CeHf7O16 (space group P1) by DFT (r2SCAN) => average net Bader charge per Ce atom 2.41 e, average net Bader charge per Hf atom 2.74 e, average net Bader charge per O atom -1.35 e
C10H22Cl4Se2Sn (space group C2/c) by r²SCAN+rVV10 => average net Bader charge per Sn atom 1.90 e, average net Bader charge per C atom -0.07 e, average net Bader charge per H atom 0.04 e, average net Bader charge per Se atom 0.20 e, average net Bader charge per Cl atom -0.62 e
BaSc2Pd9 intermetallic (space group R-3m) by DFT (r2SCAN) => average net Bader charge per Ba atom 1.24 e, average net Bader charge per Sc atom 1.68 e, average net Bader charge per Pd atom -0.51 e
Ti2Pd9Au intermetallic (space group P4/mmm) by DFT (r2SCAN) => average net Bader charge per Ti atom 1.60 e, average net Bader charge per Pd atom -0.33 e, average net Bader charge per Au atom -0.23 e
HfZr6Ti2 (space group P6/mmm) by DFT (r2SCAN) => average net Bader charge per Hf atom 0.31 e, average net Bader charge per Zr atom -0.28 e, average net Bader charge per Ti atom 0.68 e
Mg4Sn2Bi intermetallic (space group P21/m) by DFT (r2SCAN) => average net Bader charge per Mg atom 1.40 e, average net Bader charge per Sn atom -2.12 e, average net Bader charge per Bi atom -1.36 e
Hf2SiP3 (space group P-4m2) by DFT (r2SCAN) => average net Bader charge per Hf atom 1.77 e, average net Bader charge per Si atom 0.02 e, average net Bader charge per P atom -1.19 e
C8H12BGaIN4S2 (space group C2/m) by r²SCAN+rVV10 => average net Bader charge per Ga atom 0.86 e, average net Bader charge per B atom 2.06 e, average net Bader charge per C atom 0.49 e, average net Bader charge per N atom -1.39 e, average net Bader charge per H atom -0.03 e, average net Bader charge per S atom -0.21 e
ordered Hf0.5Ti0.5As0.5P0.5 (space group P-6m2) by DFT (r2SCAN) => average net Bader charge per Hf atom 1.73 e, average net Bader charge per Ti atom 1.48 e, average net Bader charge per As atom -1.40 e, average net Bader charge per P atom -1.81 e
scandium gallium sulfide Sc4Ga2S (space group C2/m) by DFT (r2SCAN) => average net Bader charge per Sc atom 1.40 e, average net Bader charge per Ga atom -1.88 e, average net Bader charge per S atom -1.86 e
lithium silver palladium fluoride LiAgPdF5 (space group C2/c) by DFT (r2SCAN) => average net Bader charge per Li atom 0.92 e, average net Bader charge per Ag atom 0.83 e, average net Bader charge per Pd atom 1.61 e, average net Bader charge per F atom -0.67 e
CrAm2SbO7 (space group Imma) by r²SCAN+U => average net Bader charge per Cr atom 1.91 e, average net Bader charge per Am atom 2.09 e, average net Bader charge per Sb atom 3.06 e, average net Bader charge per O atom -1.31 e
Ba2GeS4 (space group Ama2) by r²SCAN+rVV10 => average net Bader charge per Ba atom 1.51 e, average net Bader charge per Ge atom 1.41 e, average net Bader charge per S atom -1.11 e
Mg2AgZn (space group P4/mmm) by DFT (r2SCAN) => average net Bader charge per Mg atom 1.55 e, average net Bader charge per Ag atom -1.70 e, average net Bader charge per Zn atom -1.40 e
BaSr4Au2 (space group P21/m) by DFT (r2SCAN) => average net Bader charge per Ba atom 0.77 e, average net Bader charge per Sr atom 0.95 e, average net Bader charge per Au atom -2.29 e
Y2MnSn2 intermetallic (space group C2/m) by DFT (r2SCAN) => average net Bader charge per Y atom 1.55 e, average net Bader charge per Mn atom -0.04 e, average net Bader charge per Sn atom -1.53 e